First-principles data

WTeO₆ [#148] / DFT (LDA) (remark: doubtful: it includes the strain energy of another functional's geometry) / excess enthalpy over a mechanical mixture of R-3c TeO₃ and R-3c WO₃: 1.492 meV atom⁻¹